{"formula": "Y₂OBr₂", "sg": "C2/m, monoclinic", "case": "2D sheet, 1-layer slab", "xc": "HISS+SOC", "theoretical E_g [eV]": 0.5}
{"formula": "Sc₃Rh₂PdGa₃ intermetallic", "sg": "P-62m, hexagonal", "xc": "HSE", "theoretical E_g [eV]": 0.0}
{"formula": "NaLiTe", "sg": "P4/nmm", "case": "(100) surface, 6.7 Å film", "xc": "GW (G0W0 from r²SCAN)", "theoretical E_g [eV]": 3.8}
{"formula": "strontium osmium oxide SrOsO₃", "sg": "C2/m, monoclinic", "case": "(0 0 1) slab, thickness t = 12.3 Å", "xc": "HSE", "theoretical E_g [eV]": 0.6}
{"formula": "potassium barium bismuth oxide KBa₂BiO₅", "sg": "Immm, orthorhombic", "xc": "r²SCAN+rVV10", "theoretical E_g [eV]": 2.1}
{"formula": "bismuth indium oxide BiInO₃", "sg": "R3c, rhombohedral", "xc": "HSE", "theoretical E_g [eV]": 4.4}
{"formula": "Al₃B₂As₅(1 0 0) surface", "sg": "Imm2, orthorhombic", "case": "thickness t = 3.7 Å", "xc": "PBEsol+D3", "theoretical E_g [eV]": 1.5}
{"formula": "FeZn₂ intermetallic", "sg": "I4₁/amd, tetragonal", "case": "(0 0 1) slab, thickness t = 21.8 Å", "xc": "HSEsol", "theoretical E_g [eV]": 0.0}
{"formula": "Sr₄Cu₄SOSe₂F₄", "sg": "I4mm, tetragonal", "xc": "AM05", "theoretical E_g [eV]": 0.7}
{"formula": "HfMoGe", "sg": "Pnma", "case": "(100) surface, 13.9 Å film", "xc": "HSE12s", "theoretical E_g [eV]": 0.0}
{"formula": "Ba₃Pt₇Ga₂ intermetallic", "sg": "C2/m, monoclinic", "xc": "rev-vdW-DF2", "theoretical E_g [eV]": 0.0}
{"formula": "MnFe₂Ni intermetallic", "sg": "P3m1, trigonal", "case": "(11-20) slab, thickness t = 6.1 Å", "xc": "GGA-PBEsol", "remark": "doubtful", "theoretical E_g [eV]": 0.0}
{"formula": "Ti3Ir", "sg": "Immm", "case": "(010) surface, 4.4 Å film", "xc": "HSE03", "theoretical E_g [eV]": 0.0, "experiment": "bulk Ti3Ir (A15, Pm-3n): band gap = 0 eV (a metal, no gap)"}
{"formula": "AuAg₂Sn intermetallic", "sg": "I-4m2, tetragonal", "case": "(1 0 0) slab, thickness t = 8.6 Å", "xc": "DFT-LDA", "theoretical E_g [eV]": 0.0}
{"formula": "BiTeS2O", "sg": "P4/nmm", "case": "(101) surface, 11.3 Å film", "xc": "HSE", "theoretical E_g [eV]": 0.0}
{"formula": "niobium sulfide Nb₂S", "sg": "P4/nmm, tetragonal", "case": "(1 0 0) slab, thickness t = 8.3 Å", "xc": "GGA-PBEsol", "theoretical E_g [eV]": 0.0}